First-principles data

[transition-state theory on r²SCAN+rVV10 (no better than guessing on published processes)] clean Mo(110) vs. amorphous HfO2 with 6.7 OH/nm², initial uptake of MoO2Cl2 after the inhibitor butanal (100 Pa; a full layer wherever it stays), under 10 Pa of precursor (remark: this method missed its lab check on sticking probabilities; first steps on ideal surfaces, not a film's selectivity; one patch of a glass that a learned potential made; this approach missed its lab check on selectivity; uptake on HfO2 is rough; uptake on Mo(110) is rough): decadic logarithm of the uptake rate ratio r(Mo(110))/r(HfO2) at 250 °C = -10.8, decadic logarithm of the uptake rate ratio r(Mo(110))/r(HfO2) at 400 °C = -9.4, decadic logarithm of the uptake rate ratio r(Mo(110))/r(HfO2) at 550 °C = -8.5